Simulation summary

At the HSE06 + transition-state theory with r2SCAN prefactors level, interstitial H in amorphous InGaZnO$_{4}$ (cooling rate of 3 × 10¹² K/s) (model 2 (168 atoms/cell)) (remark: a learned potential made the glass; the activation energy is too high, to judge by measurements) shows an Arrhenius E$_{a}$ of defect diffusivity D, charge +1, 100–400 °C of 1.33 eV and a log₁₀(D₀ / cm² s⁻¹) for charge state +1, 100–400 °C of -0.9.
At the HSE06 + transition-state theory with r2SCAN prefactors level, interstitial H in amorphous In-Ga-Zn oxide (In:Ga:Zn = 1:3:2) (168-atom sample no. 5) (remark: a learned potential made the glass; the activation energy is too high, to judge by measurements) shows an Arrhenius E$_{a}$ of defect diffusivity D, charge +1, 100–400 °C of 1.44 eV and a log₁₀(D₀ / cm² s⁻¹) for charge state +1, 100–400 °C of -1.2.